compound; case; method; remark; Ti 2p3/2 chemical shift referenced to the substrate's own Ti 2p3/2 line [eV]
hydroxylated anatase TiO2(001), with 4.7 terminal OH per nm²; "surface Ti atom (bonded to 6 O; 1.5 Å below the adsorbate-free surface's top heavy atom) beside intact adsorbed BuPO3H2, coverage 0.78 per nm²"; HSE06 ΔSCF on r²SCAN+rVV10 geometries; "its lab check passed, but had no case like this; the real surface's full reconstruction is left out; less sure for a transition metal in a compound"; -0.56